DFT results

formula; space group; theory; result
tetragonal ScRhInAl4; P4/mmm; r2SCAN; "quadrupole coupling size (Al) 14.8 MHz; highest NQR line (Al) 4.20 MHz"
trigonal NaLaEuH6; P3; r2SCAN; "quadrupole coupling size (La) 43.7 MHz; highest NQR line (La) 9.37 MHz; field gradient Vzz (Eu) -2.01 ×10²¹ V/m²; field gradient's asymmetry (Eu) 0.00; quadrupole coupling size (Eu) 43.9 MHz; highest NQR line (Eu) 13.2 MHz"
HfNiPdAl; P63mc; r2SCAN; "quadrupole coupling size (Ni) 11.8 MHz; highest NQR line (Ni) 5.92 MHz; field gradient Vzz (Pd) -5.60 ×10²¹ V/m²; field gradient's asymmetry (Pd) 0.00; quadrupole coupling size (Pd) 89.4 MHz; highest NQR line (Pd) 26.8 MHz"
tetragonal Cu2ZnSnSe4; I-42m; r2SCAN; "quadrupole coupling size (Zn) 0.170 MHz; highest NQR line (Zn) 0.051 MHz; field gradient Vzz (Sn) 1.22 ×10²¹ V/m²; field gradient's asymmetry (Sn) 0.00; field gradient Vzz (Se) 24.8 ×10²¹ V/m²; field gradient's asymmetry (Se) 0.41"
orthorhombic CrMnAs2; Pmma; r2SCAN; "quadrupole coupling size (Mn) 14.8 MHz; highest NQR line (Mn) 4.43 MHz"
triclinic Ag2InAsS4; P1; r2SCAN; "quadrupole coupling size (As) 112 MHz; highest NQR line (As) 56.3 MHz"
orthorhombic ZnInAlO4; Cmcm; r2SCAN; "quadrupole coupling size (In) 142 MHz; highest NQR line (In) 23.7 MHz; field gradient Vzz (Al) 1.53 ×10²¹ V/m²; field gradient's asymmetry (Al) 0.73; quadrupole coupling size (Al) 5.43 MHz; highest NQR line (Al) 1.50 MHz"
orthorhombic Ag3Zn2Ga; Cmcm; r2SCAN; "quadrupole coupling size (Ga) 6.60 MHz; highest NQR line (Ga) 3.56 MHz"
BaMg4Zn9; I4/mcm; r2SCAN; "quadrupole coupling size (Mg) 3.49 MHz; highest NQR line (Mg) 1.04 MHz"
monoclinic NbCoRu; C2/m; r2SCAN; "quadrupole coupling size (Co) 29.2 MHz; highest NQR line (Co) 5.75 MHz"
tetragonal Rb2MgTiS4; I-4; r²SCAN+rVV10; "quadrupole coupling size (Ti) 15.1 MHz; highest NQR line (Ti) 3.23 MHz; field gradient Vzz (S) 1.88 ×10²¹ V/m²; field gradient's asymmetry (S) 0.68; quadrupole coupling size (S) 3.15 MHz; highest NQR line (S) 1.69 MHz"
Hg2In2ThI6; C2/m; r²SCAN+rVV10; "quadrupole coupling size (Th) 395 MHz; highest NQR line (Th) 110 MHz"
orthorhombic BaSrMgS3; Pnma; r²SCAN+rVV10; "quadrupole coupling size (Sr) 17.0 MHz; highest NQR line (Sr) 2.79 MHz; field gradient Vzz (Mg) 0.132 ×10²¹ V/m²; field gradient's asymmetry (Mg) 0.86; quadrupole coupling size (Mg) 0.635 MHz; highest NQR line (Mg) 0.172 MHz"
orthorhombic Ba2Sc2O5; Pbam; r2SCAN; "quadrupole coupling size (Sc) 25.3 MHz; highest NQR line (Sc) 5.42 MHz"
monoclinic La8MgZn2; C2/m; r2SCAN; "quadrupole coupling size (Zn) 2.54 MHz; highest NQR line (Zn) 0.713 MHz"
MgMnPdPt; I-4m2; r2SCAN; "quadrupole coupling size (Mn) 12.2 MHz; highest NQR line (Mn) 3.67 MHz; field gradient Vzz (Pd) 5.48 ×10²¹ V/m²; field gradient's asymmetry (Pd) 0.00; quadrupole coupling size (Pd) 87.4 MHz; highest NQR line (Pd) 26.2 MHz"